DFT results

Compound & Symmetry & Functional & Result \\
\hline
Sc4SbS2 & Cmcm & DFT-r2SCAN & mass density 4.25 g/cm³; E_compound − E_competing phases 16 meV atom⁻¹; crystal binding energy relative to isolated atoms 5.09 eV atom⁻¹; DOS(EF) 0.37 per eV per atom \\
SrMgMo3O8 & P63mc & r2SCAN+U & mass density 4.81 g/cm³; E_compound − E_competing phases 228 meV atom⁻¹ \\